H:InP(001)-2×2, neutral Te atom on P's site, one hydrogen bonded to each dimer, in-plane cell area 1.39 nm² by r²SCAN+rVV10 (remark: this method missed its lab check; includes a rearrangement of the surface) -> segregation energy from the ninth atomic layer to the top atomic layer (a covered site) (negative if favourable) -0.14 eV
am-Al2O3 with a surface F concentration of 7.2 at./nm², surface Al atom (bonded to 2 F and 3 O, and to Cl of the adsorbate; 3.3 Å below the adsorbate-free surface's top heavy atom) beside intact adsorbed TiCl4, adsorption density 0.90 nm⁻² by HSE06 ΔSCF on r²SCAN+rVV10 geometries (remark: its lab check passed, but had no case like this; one small patch, and a learned potential made the glass; the surface is metastable, as it has a lower form; partly dissociated, with a bond stretched by over 18%; its calibration, in a metal, may not carry over; a bond of the surface opens) -> binding energy Eb of the aluminum 2p3/2 level with respect to the vacuum level of the surface without adsorbates (calibrated to one measured line) 81.67 eV
Mo interstitial in a-Ti42C17N41, largest-void insertion with ionic relaxation, mean of the per-site values by r2SCAN meta-GGA (remark: a learned potential made the glass) -> q_Bader(Mo) at the energy minimum 1.02 e, atomic volume of Mo at its relaxed site from Bader analysis 15.1 Å^3, local magnetic moment of Mo in the relaxed position 0.1 μB, distance from Mo to its nearest neighbor at rest 2.10 Å
neutral Si–N hydrolysis of Si(NH2)F2-N(SiH3)2 (Si3N4 cluster model) in water, +3 explicit H2O, pure H2O, associative by B3LYP-D4/C-PCM (remark: this method missed its lab check; probably overstates the barrier, as another protonated group would leave first; ωB97M-V's Si-N barriers are far below those from measured etch rates) -> free energy rise between the two structures that determine the ωB97M-V barrier (25 °C) 58.3 kJ mol⁻¹
cassiterite (tin(IV) oxide), P_O by DD-RSH-CAM (remark: the host's gap may be too wide; this method missed its lab check) -> (+/0) CTL above the VBM 3.71 eV, (+/0) CTL below the CBM 0.43 eV, (0/−) CTL above the VBM 3.99 eV, (0/−) CTL below the CBM 0.15 eV
clean GaAs(110), surface Ga atom (bonded to 3 As, and to Cl of the adsorbate; 0.5 Å below the adsorbate-free surface's top heavy atom) beside intact adsorbed HfCl4, adsorption density 0.74 nm⁻² by r²SCAN+rVV10 -> smallest bond length d(Ga–As) 2.43 Å, longest Ga–As bond length 2.44 Å, Ga–Cl bond length to the adsorbate 2.60 Å
ZnInGaO4 (R3m), Ca on Ga's site, ordered model, charge -1, no free-carrier scattering, 1e20 defects/cm³, averaged over directions by HSE06 (partly with r²SCAN force constants) + T-matrix and Boltzmann transport (remark: the same calculation in r2SCAN missed its lab check on dopants that give free carriers; the defect's scattering is probably a little low; the real, disordered material conducts heat much less well) -> lattice thermal conductivity at 300 K with defect scattering from force-constant changes only 22.4 W/m-K
clean ZrN(100), surface Zr atom (bonded to 5 N; 0.1 Å below the surface's top heavy atom; one of 13 alike) by RPBE ΔSCF on r²SCAN+rVV10 geometries (remark: its lab check passed, but had no case like this) -> Zr 3d5/2 BE shift from the substrate signal 0.13 eV
one Li adatom on a free-standing one-layer h-BN sheet with a single B vacancy whose 3 rim atoms are O in place of the host atoms by r²SCAN+rVV10 (remark: this method missed its lab check) -> adsorption energy at the most stable site, relative to the isolated atom (positive = bound) 1.08 eV, energy of the transition state for crossing the sheet, with the free atom as zero -0.14 eV, energy of the Li atom at its global minimum site, bulk Li as reference 0.54 eV, energy of the penetration transition state referenced to bulk Li 1.48 eV, lowest-energy-site energy with respect to an adatom on the pristine monolayer -0.93 eV, saddle-point energy for permeation through the sheet, relative to an adatom on the pristine sheet 0.00 eV
HfO2/nitrided SiO2 bilayer on a (001)-oriented silicon substrate, Si atom (bonded to 4 O at 1.60 to 1.64 Å; 2.4 Å into the amorphous SiO2 from the SiO2/HfO2 interface nearest the channel's lower face) in a stack by HSE06 hybrid DFT (remark: one small model of the interface) -> IAO-derived net atomic charge q(Si) in the ground state 1.80 e
β-Si3N4(0001) terminated with 6.0 NH2 and 6.0 NH groups per nm², reaction N-H* + Hf(OMe)4 → N-Hf(OMe)3* + MeOH (first ligand exchange), 1.50 nm² surface cell by r²SCAN+rVV10 (remark: not checked against measurements) -> adsorption energy prior to reaction, negative for binding -1.24 eV, energy change on going from the separated reactants to the separated products 0.13 eV, reaction energy at the most stable site found, from separated reactants to separated products -0.45 eV, product-complex energy relative to the separated reactants (products adsorbed, not yet desorbed) -0.74 eV, E_des (product) 0.87 eV
gaseous AlMe2(CH2tBu), name: dimethyl(neopentyl)aluminium by B2GP-PLYP-D3(BJ)//ωB97X-D3(BJ) (remark: not checked against measurements; the ion is at best metastable) -> electron affinity E(optimized neutral) − E(optimized anion) -0.04 eV, anion vertical electron detachment energy (VEDE) 0.73 eV
transition state of the gas-phase ligand exchange Si(CH3)3(N(CH3)2) + Zn(C2H5)2 → Si(CH2CH3)(CH3)2(N(CH3)2) + Zn(C2H5)(CH3), reaction path with 2S+1 = 1 by ωB97X-D3(BJ) -> length of the forming Zn–C bond 2.45 Å, Mayer bond order of the incipient Zn···C bond 0.21
P4mm BaTiO3(001) ferroelectric capacitor with SrO-terminated SrRuO3(001) top and bottom electrodes in short circuit, 17 cation planes thick, ending in TiO2, cubic perovskite SrRuO3 strained to fit the film, abrupt single-domain model, with Hf in place of all the outermost cations at its top interface, polarized away from the top interface by PBEsol with a finer k-mesh on r²SCAN+rVV10 geometries (remark: the same calculation in HSE06 missed its lab check; a band edge may be pinned at the Fermi level) -> electron barrier Φe at the interface with negative bound polarization charge 0.74 eV, φBn at the interface where P points from the film into the electrode 0.14 eV, φBp at the interface where P points from the electrode into the film 1.06 eV, hole Schottky barrier height with polarization pointing toward the interface 1.66 eV
gaseous TiEt⁺, triplet, rearranged, cation of: ethyltitanium by ωB97X-D3(BJ) -> minimum interatomic separation between Ti and C 2.034 Å
an isolated pair of neutral Ne and Cu atoms, lowest electronic state found, classical scattering by the repulsive part of the potential, by centre-of-mass energy by scalar-relativistic CCSD(T) (remark: not checked against measurements; less sure, as one determinant describes the pair poorly) -> transport cross section at 100 eV 2.58 Å², transport cross section at 300 eV 1.48 Å², transport cross section at 1000 eV 0.697 Å², transport cross section at 3000 eV 0.323 Å²
surface reaction cyclo[CH(SiH3)CHCHCHCH](ads) → Cp(ads) + SiH3(ads) on Si-terminated MnP-type RhSi(011) (b < a < c setting) by harmonic transition-state theory on r²SCAN+rVV10//rev-vdW-DF2 (remark: the same calculation in rev-vdW-DF2 missed its lab check on barriers; it probably has a faster way to split; only an estimate, as no saddle converged) -> log10 of the reverse rate constant in s⁻¹ at 300 °C, per site at unit coverages 5.4, base-10 logarithm of the reactive sticking coefficient at 300 °C 0.0
Si_Ru at the Σ7 (321)[-111] STGB in CsCl-type RuAl, GB solute coverage = 1.0 atoms nm⁻² by r2SCAN meta-GGA (remark: not checked against measurements) -> E_seg at the most stable site vs. the same site type in bulk RuAl (negative if bound) -1.16 eV
amorphous SiOCN network in which 11% of the atoms are hydrogen (simulation cell Si40O40N18C10H14), reaction Si-N + H2 → Si-H + H-N of one molecule with one Si-N bond, attack at Si bearing 1 O and 3 N, one 1.71 Å bond chosen as representative, leaving N attached to 3 Si with its other bonds 117° and 135° from it by rev-vdW-DF2 on r²SCAN+rVV10 geometries (remark: barely checked against measurements; the glass is a bond-switching model; probably about 0.2 eV too low, to judge by coupled cluster on molecules; the attacked bond doesn't fully break; a higher saddle may lie on the way) -> relative TS energy ΔETS (w.r.t. the gas-phase reactant and guest-free glass) 2.64 eV, activation barrier ΔE‡ referenced to the molecule's most stable precursor state at the bond 1.14 eV
gaseous OsCp, name: (cyclopentadienyl)osmium by ωB97X-D3(BJ) (remark: a structure keeps a stray imaginary mode) -> zero-point vibrational energy 2.261 eV
N dangling bond (backed by three Al) with S in place of the N near the interface of Al2O3 on Al0.25Ga0.75N(0001), 1.3 Å into the Al0.25Ga0.75N from its (000-1) nitrogen-face interface with Al2O3 (interface 2) by HISS (remark: one site in one model; not checked against measurements) -> passivation reaction energy (negative if exothermic) exchanging atoms with orthorhombic S8 and N2 molecules (Fermi level at mid-gap of Al0.25Ga0.75N) -1.28 eV
gas-phase dissociative ionization e⁻ + SiEtCl2 → SiEtCl⁺ + Cl + 2 e⁻ by PBE0-D3(BJ)//ωB97X-D3(BJ) (remark: not checked against measurements) -> thermodynamic threshold energy at 0 K 11.75 eV
O-doped Σ13 (31-40)[0001] symmetric tilt grain boundary in hcp Ru, preferred segregation site, areal solute density 1/0.83 nm⁻² by r2SCAN meta-GGA -> closest O-Ru separation at the solute atom 1.96 Å, atoms-in-molecules (AIM) charge of the O solute atom -0.97 e, μ_Hirshfeld(O solute) 0.00 μB, O solute Voronoi volume 10.5 Å^3
wurtzite AlN (P63mc), Ge on N's site, charge +2, spin 3/2, about C3v symmetry, nucleus: Al with 4 N at 1.86 to 1.90 Å, 4.9 Å from the atom with the most spin, mean of 6 alike by r²SCAN on HSE06 geometries -> aluminum-27 nuclear quadrupole coupling eQV_zz/h -3.68 MHz, spin density integrated over the atom's Voronoi cell 0.007 electrons